HSE12s predicts that FeCd2Ag (P4/mmm, #123) (+1% (001) biaxial strain) (remark: doubtful) has a strain energy of 1.507 meV/atom and a mean biaxial stress (tension positive) of 0.928 GPa. r2SCAN predicts that ordered MgS0.8Te0.2 (I-4m2, #119) (+2.25% (001) biaxial strain) has a strain energy of 3.323 meV/atom and a mean biaxial stress (tension positive) of 0.930 GPa. PBEsol predicts that Tl2H2I3Br (Fmm2) (+0.5% biaxial strain in the (001) plane) has a strain energy of 0.139 meV/atom and a mean biaxial stress (tension positive) of 0.145 GPa. SevenNet-0 (machine-learned potential) predicts that YScAl2N4 (R3m, #160) (-1.6% (10-10) biaxial strain) has a strain energy of 3.903 meV/atom and a mean biaxial stress (tension positive) of -3.973 GPa. r2SCAN predicts that YScN2 (Pmmn) (+0.75% biaxial strain in the (001) plane) has a strain energy of 1.747 meV/atom and a mean biaxial stress (tension positive) of 3.106 GPa. MACE-MPA-0 (machine-learned potential) predicts that CuAuSn (I4/mmm, #139) (under uniaxial strain of +3% in the [110] direction) has a strain energy of 2.661 meV/atom and a uniaxial stress (tension positive) of 1.428 GPa. r2SCAN gives ZrPtGe (F-43m, #216) (-4.5% biaxial strain parallel to (001), zero out-of-plane strain) a strain energy of 98.24 meV/atom and a mean biaxial stress (tension positive) of -19.71 GPa. r2SCAN predicts that Ba3Lu4O9 (R3, #146) (-1.2% (10-10) biaxial strain) has a strain energy of 3.404 meV/atom and a mean biaxial stress (tension positive) of -2.832 GPa.